formula; space group; case; functional; remark; result
MgTiFe4 intermetallic; F-43m; substitutional niobium impurity at the titanium site (Nb_{Ti}), 1 in 4; r2SCAN; doubtful; "density of states within about 0.4 eV of the Fermi level 0.757 states/eV per atom; spin polarisation near the Fermi level -42.96 %; net spin moment of the cell 29.28 μB; largest spin moment on one atom 2.485 μB"
Co5NiAl6; P2/m; -; SG4; -; density of states within about 0.4 eV of the Fermi level 0.547 states/eV per atom
ordered Sr0.5Ca0.5LaIn2; R-3m; substitutional silver impurity at the indium site (Ag_{In}) (14-fold site), 1 in 16; HSE06; -; density of states within about 0.4 eV of the Fermi level 0.549 states/eV per atom
4H(b)-TaSe2; -; -; r²SCAN+D3(BJ)+SOC; -; density of states within about 0.4 eV of the Fermi level 0.527 states/eV per atom
Ba2Au4In3Sb; P-4m2; -; HSE06; -; density of states within about 0.4 eV of the Fermi level 0.450 states/eV per atom
Hf2PdAg3 intermetallic; P4mm; -; PBEsol; -; density of states within about 0.4 eV of the Fermi level 0.411 states/eV per atom
Ta2Nb4CN5; C2/m; -; PBEsol; -; density of states within about 0.4 eV of the Fermi level 0.280 states/eV per atom
hafnium niobium molybdenum nitride Hf3NbMo2N6; R3; -; HSE06; -; density of states within about 0.4 eV of the Fermi level 0.210 states/eV per atom
Ba2PdAg3Sb4; P-4m2; Cu substituting for Ag (4-fold site), 1 in 12; r2SCAN; -; density of states within about 0.4 eV of the Fermi level 0.408 states/eV per atom
barium cobalt tantalum oxide Ba2CoTaO6; Fm-3m; substitutional tin impurity at the tantalum site (Sn_{Ta}), 1 in 4; PBEsol; -; "density of states within about 0.4 eV of the Fermi level 0.448 states/eV per atom; spin polarisation near the Fermi level -22.35 %; net spin moment of the cell 1.088 μB; largest spin moment on one atom 0.257 μB"
ordered Sn0.5Ge3.5C; I-4m2; neutral vacant germanium site (Va_{Ge}) (site 2 of 4), 50-atom cell; HSE06; -; density of states within about 0.4 eV of the Fermi level 0.198 states/eV per atom
Zr2VMo2Ir intermetallic; Cmcm; -; MS-B86bl; -; density of states within about 0.4 eV of the Fermi level 0.808 states/eV per atom